First-principles data

Within DFT-r2SCAN, Ba2F6ORh (No. 9) is found to have an elastic constant (C46) of 2.5 GPa.
AsNaO6Te (No. 163) was studied in DFT-r2SCAN, where its distance to the next valence band equals 0.00 eV.